SnPbSe2, two-dimensional crystal / r2SCAN / VBM depth below vacuum: 4.26 eV
rutile SnO2 [P42/mnm], (001) surface, 8.0 Å film / PBEsol / VBM depth below vacuum: 6.46 eV; vs experiment: SnO2 (P42/mnm): ionisation energy = 8.6 eV
Cd3HgTe4 (010) [Cm], thickness t = 4.6 Å / LDA / VBM depth below vacuum: 5.63 eV
Ga2Al2PAs3 (11-20) [R3m], thickness t = 5.9 Å / LDA / VBM depth below vacuum: 5.45 eV
NaAuTe (11-20) [P63/mmc], thickness t = 7.1 Å / MS2 / VBM depth below vacuum: 5.25 eV
NbMoReS6 [Cm], sheet, 1 layer / PBE0 / VBM depth below vacuum: 6.46 eV
galena (PbS) [Fm-3m], (001) surface, thickness t = 18.0 Å / r2SCAN / VBM depth below vacuum: 4.65 eV; vs experiment: PbS (Fm-3m): ionisation energy = 5 eV (photoemission threshold)
CsLiBr2 [P4/nmm], (100) surface, 13.1 Å film / HSE06@PBE / VBM depth below vacuum: 6.80 eV
Al2O3 (11-20) [R-3], thickness t = 7.2 Å / r2SCAN / VBM depth below vacuum: 7.56 eV
InTaO4, slab model of the (001) surface, approx. thickness 8 Å, Se instead of the outermost O / revTPSS / VBM depth below vacuum: 5.96 eV
MgCd2PAs (11-20) [P3m1], thickness t = 6.3 Å / HSE06@PBE / VBM depth below vacuum: 5.28 eV
Mg3ZnO4 (11-20) [R-3m], thickness t = 4.5 Å / r2SCAN / VBM depth below vacuum: 4.42 eV
InGa2Sb2Bi (11-20) [P3m1], thickness t = 4.5 Å / PBE / VBM depth below vacuum: 4.47 eV
PbCdTe2 (11-20) [R-3m], thickness t = 4.5 Å / PBE / VBM depth below vacuum: 4.94 eV
TlTaS3 [Pnma], (010) surface, 3.5 Å film / LAK / VBM depth below vacuum: 6.72 eV
SrSnMoO6 (11-20) [P312], thickness t = 8.0 Å / PBEsol / VBM depth below vacuum: 7.11 eV
Ge5STe4 (010) [Cm], thickness t = 8.1 Å / HSE06 / VBM depth below vacuum: 4.85 eV
BN [P-6m2], two-dimensional crystal, 3-layer / SCAN / VBM depth below vacuum: 6.04 eV
MgZn3O4 (11-20) [P3m1], thickness t = 4.9 Å / PBE / VBM depth below vacuum: 5.85 eV
HgSe (10-10) [P3221], thickness t = 12.4 Å / PBE / VBM depth below vacuum: 5.70 eV; vs experiment: HgSe (F-43m): ionisation energy = 5.8 eV (photoelectric threshold)
chalcopyrite CuAlS2 (110) [I-42d], thickness t = 3.8 Å / PBE / VBM depth below vacuum: 5.91 eV
In2Ga2Se3Te, As-on-Se substitution (As(Se)) (site 3 of 3) in a sheet, As doping level: 8.33% / HSE06+D3(BJ) (remark: doubtful) / VBM depth below vacuum: 5.68 eV
MgHgSeTe (11-20) [R3m], thickness t = 11.1 Å / r2SCAN / VBM depth below vacuum: 5.58 eV
3C-GaP (110), thickness t = 3.9 Å / PBE / VBM depth below vacuum: 5.59 eV; vs experiment: ionisation energy = 5.98 eV (single crystal, (110) face, 1x1 surface)
Cu2InGaO4 (10-10) [P-3m1], thickness t = 13.6 Å / revPBE+D3(BJ) / VBM depth below vacuum: 4.78 eV
Pb2Sn2I3Br5, two-dimensional crystal / PBE (remark: doubtful: the cells may differ in a second way, such as a distortion that only some of them made, so their differences needn't come from the stated change) / VBM depth below vacuum: 6.37 eV
Ga5AlN6 (10-10) [P31m], thickness t = 9.6 Å / PBE0@PBE / VBM depth below vacuum: 7.15 eV
In3GaS4, two-dimensional crystal / PBE (remark: doubtful) / VBM depth below vacuum: 6.21 eV
CdHgZnTe3 [Imm2], (100) surface, 6.7 Å film / RPBE / VBM depth below vacuum: 4.94 eV
In2TeSe [R3m], two-dimensional crystal, 3-layer / r2SCAN+D3(BJ) (remark: doubtful) / VBM depth below vacuum: 5.23 eV
Al2CS (11-20) [R3m], thickness t = 6.9 Å / PBE / VBM depth below vacuum: 4.85 eV
In3P2Sb (100) [I-4m2], thickness t = 4.3 Å / HSE06 / VBM depth below vacuum: 5.10 eV